DFT results

At the DFT (r2SCAN) level, a neutral H interstitial in ScCu3Ga2 (P63/mmc) (36-atom cell, from the pure elements) shows an energy of formation of -0.3 eV.
According to DFT-PBEsol, a neutral vacant Ta site (next to 10 Co, 3 Ni and 3 Ta) in Ta2MoCo8Ni (P3m1) (36-atom host supercell, chemical potentials taken from the elemental phases) has an energy of formation of 4.0 eV.
According to SCAN+rVV10, a neutral native O interstitial in Sn3GeO8 (Cm) (36-atom host supercell, chemical potentials taken from the elemental phases) (remark: doubtful: it includes the strain energy of another functional's geometry) has an energy of formation of 1.5 eV.
According to r2SCAN+rVV10, a neutral Te vacancy (site 3 of 3) in Ti2Mo2S5Te3 (P3m1) (36-atom cell, from the pure elements) has an energy of formation of 2.5 eV.
According to DFT (r2SCAN), a neutral Ge antisite on the Sn site in SnGeSi6 (P3m1) (32-atom host supercell, chemical potentials taken from the elemental phases) has an energy of formation of -0.6 eV.
At the AM05 level, a neutral vacant La site (next to 1 Sb, 3 Se and 2 Sn) in La4SnSbSe2 (P2/m) (32-atom host supercell, chemical potentials taken from the elemental phases) (remark: doubtful: it includes the strain energy of another functional's geometry) shows an energy of formation of 3.8 eV.
At the DFT-PBEsol level, a neutral vacant Sc site (next to 12 Fe, 1 Sc and 3 Ti) in Sc3TiFe8 (R3m) (36-atom host supercell, chemical potentials taken from the elemental phases) (remark: doubtful) shows an energy of formation of 3.7 eV.
At the DFT-PBEsol level, a neutral Ga-on-Ir antisite in BaIrPtGa2 (P4/nmm) (30-atom cell, from the pure elements) shows an energy of formation of 0.4 eV.
At the r2SCAN+D3(BJ)-ATM level, a neutral vacant Zn site in CdZn2S3 (Imm2) (30-atom host supercell, chemical potentials taken from the elemental phases) shows an energy of formation of 4.7 eV.
According to DFT-PBEsol, a neutral vacant Ti site (7-fold site) in Ti4Ir2Co (R-3m) (28-atom host supercell, chemical potentials taken from the elemental phases) has an energy of formation of 2.5 eV.
According to vdW-DF-cx, a neutral native In interstitial in La14InAl (P4/mmm) (32-atom host supercell, chemical potentials taken from the elemental phases) (remark: doubtful: it includes the strain energy of another functional's geometry) has an energy of formation of 0.4 eV.
At the SevenNet-0+D3(BJ) (machine-learned potential) level, a neutral Zr antisite on the Ag site (site 1 of 2) in K2Ag2ZrS4 (C2) (36-atom host supercell, chemical potentials taken from the elemental phases) shows an energy of formation of -2.2 eV.